Task: estimate the PBE+D3(BJ) result for GeSiC$_2$ (space group P$\bar{6}$m2) (-3% axial strain along [1$\bar{1}$00] at fixed cross-section).
Answer: CBM effective mass 0.42 mₑ

Task: estimate the PBE+rVV10L result for wurtzite BP.
Answer: CBM effective mass 0.35 mₑ
Experiment gives BP (zincblende, F-43m) an electron mass of 0.67 m_e (300 K).

Q: What does MS2 give for 3C-SiC (space group F-43m) (-2.4% uniaxial strain along [110])?
A: The CBM effective mass is 0.29 mₑ.
Experimentally, unstrained SiC (zincblende, F-43m) has an electron mass of 0.31 m_e.

Q: What does r²SCAN give for BAsO4 (space group I-4) (on the lattice of BPO4)?
A: The CBM effective mass is 0.65 mₑ.